Simulation summary

formula, symmetry, system, functional, result
TeSeO4, "Cc, No. 9", "V_O[0], site 4a at 0.31 0.11 0.31, O-rich", DFT (r2SCAN), E_f 2.2 eV
(100) K4B10O15(OH)4 surface, "C2/c, No. 15", "outermost layer H, subsurface a half-occupied layer of O, B, K, a half-occupied layer of O, O and O", DFT (r2SCAN), Δz of surface H (positive away from the slab center) 0.18 angstrom